We ran DFT-PBEsol on Co substituting for Ni in HfNbNiSi2 (space group C2/m) (1 in 6) and found that its near-Fermi-level density of states (DOS, window half-width ≈ 0.4 eV) is 0.540 states/eV per atom. When substitutional gallium on the silicon site (next to 3 Co and 6 Nb) in Co3Nb3GeSi2 (space group #174) (doped with 16.7% gallium) is calculated with DFT-PBEsol (remark: doubtful: the average over energy may be far from the value at the Fermi level itself, and can even change the other way), the near-Fermi-level density of states (DOS, window half-width ≈ 0.4 eV) is 0.837 states/eV per atom and the spin polarization P close to the Fermi level is -3.42 %. We ran DFT-PBEsol on the neutral barium self-interstitial in Ta3BaK2O9 (space group #164) (cell size N_atoms = 30) and found that its near-Fermi-level density of states (DOS, window half-width ≈ 0.4 eV) is 0.187 states/eV per atom. When substitutional boron on the carbon site (site 2 of 2) in Ti5C4N (space group #166) (substitution level 1/16) is calculated with DFT-PBEsol, the near-Fermi-level density of states (DOS, window half-width ≈ 0.4 eV) is 0.217 states/eV per atom. When Mo3Pb (space group Pm-3n) is calculated with DFT-r2SCAN, the near-Fermi-level density of states (DOS, window half-width ≈ 0.4 eV) is 0.612 states/eV per atom. We ran TM on neutral antisite magnesium on the rhodium sublattice in Ag3Rh2Mg4 (space group #164) (cell size N_atoms = 36) and found that its near-Fermi-level density of states (DOS, window half-width ≈ 0.4 eV) is 0.340 states/eV per atom. When Mn substituting for Nb in NbRh (space group P4/mmm) (1 in 16) is calculated with HISS, the near-Fermi-level density of states (DOS, window half-width ≈ 0.4 eV) is 0.503 states/eV per atom. When AlB2-type YB2 is calculated with r²SCAN+SOC, the near-Fermi-level density of states (DOS, window half-width ≈ 0.4 eV) is 0.298 states/eV per atom. When Cu2NpGe2 (space group #139) is calculated with GAM, the near-Fermi-level density of states (DOS, window half-width ≈ 0.4 eV) is 1.198 states/eV per atom, the spin polarization P close to the Fermi level is 77.70 % and the maximum site-projected spin moment is 3.889 μ_B. As measured, it has an ordered moment of 1.2 μB (ThCr2Si2 type, for Np). When a neutral O interstitial in TiBr2I (space group Amm2) (32-atom cell) is calculated with rVV10 (remark: doubtful: the average over energy may be far from the value at the Fermi level itself, and can even change the other way), the near-Fermi-level density of states (DOS, window half-width ≈ 0.4 eV) is 0.805 states/eV per atom. We ran r²SCAN+SOC on substitutional chlorine on the carbon site (site 5 of 7) in Nb3TaTi3C7 (space group #160) (doped with 14.3% chlorine) and found that its near-Fermi-level density of states (DOS, window half-width ≈ 0.4 eV) is 0.367 states/eV per atom. We ran DFT-PBEsol on substitutional ruthenium on the indium site in CuAl2-type In2Ag (doped with 6.25% ruthenium) and found that its near-Fermi-level density of states (DOS, window half-width ≈ 0.4 eV) is 0.436 states/eV per atom. When AlCuTi2 (space group #156) is calculated with DFT-PBEsol, the near-Fermi-level density of states (DOS, window half-width ≈ 0.4 eV) is 0.922 states/eV per atom. When the neutral tantalum self-interstitial in Ta2Hf2Se7Te (space group #6) (cell size N_atoms = 24) is calculated with optB88-vdW, the near-Fermi-level density of states (DOS, window half-width ≈ 0.4 eV) is 0.367 states/eV per atom. We ran DFT-PBEsol on a neutral platinum vacancy defect (site 2 of 5) in PdPt14Ru (space group #123) (cell size N_atoms = 32) and found that its near-Fermi-level density of states (DOS, window half-width ≈ 0.4 eV) is 1.484 states/eV per atom. When substitutional gallium on the germanium site (5-fold site) in CoLaGe3 (space group #107) (substitution level 1/15) is calculated with DFT-HSE06, the near-Fermi-level density of states (DOS, window half-width ≈ 0.4 eV) is 0.269 states/eV per atom.